* the reaction ScI* → Sc* + I* on Al/Sc-terminated Al3Sc(111) precovered with 13.8 Al per nm², 1.16 nm² cell: harmonic transition-state theory on optB88-vdW//rev-vdW-DF2 (remark: the same calculation in rev-vdW-DF2 missed its lab check on clean surfaces' barriers; the saddle has no imaginary mode on a rigid slab) log10 of the forward rate constant in s⁻¹ (200 °C) 0.2, log10 of the forward rate constant in s⁻¹ (300 °C) 2.3, log10 of the forward rate constant in s⁻¹ (400 °C) 3.8, log10 of the backward rate constant in s⁻¹ (300 °C, per site at unit coverages) 11.9
* reaction Ir(EtCp)(chd)* + O* → Ir(cyclo[C(CHCH3)CHCHCHCH])(chd)* + OH* on Ir(211), chd: 1,3-cyclohexadiene: harmonic transition-state theory on r2SCAN+rVV10//rev-vdW-DF2 (remark: the same calculation in rev-vdW-DF2 missed its lab check on barriers) log10 of the forward rate constant in s⁻¹ (200 °C, per site at unit coverages) -7.5, log10 of the forward rate constant in s⁻¹ (300 °C, per site at unit coverages) -4.0, log10 of the forward rate constant in s⁻¹ (400 °C, per site at unit coverages) -1.4, log10 of the backward rate constant in s⁻¹ (300 °C, per site at unit coverages) -12.7
* splitting of Mo(CO)(NO)* into co-products Mo(NO)* and CO* on the (321) face of molybdenum: harmonic transition-state theory on r2SCAN+rVV10//rev-vdW-DF2 (remark: the same calculation in rev-vdW-DF2 missed its lab check on barriers; a lower path, on which other bonds change too, may exist) log10 of the forward rate constant in s⁻¹ (200 °C) 4.1, log10 of the forward rate constant in s⁻¹ (300 °C) 5.7, log10 of the forward rate constant in s⁻¹ (400 °C) 6.8
* TiNI2* + H* → TiNI* + HI* on TiN(100) (N/Ti termination): harmonic transition-state theory on r2SCAN+rVV10//rev-vdW-DF2 (remark: the same calculation in rev-vdW-DF2 missed its lab check on barriers; only an estimate, as no saddle converged) log10 of the forward rate constant in s⁻¹ (200 °C, per site at unit coverages) -12.2, log10 of the forward rate constant in s⁻¹ (300 °C, per site at unit coverages) -7.5, log10 of the forward rate constant in s⁻¹ (400 °C, per site at unit coverages) -4.2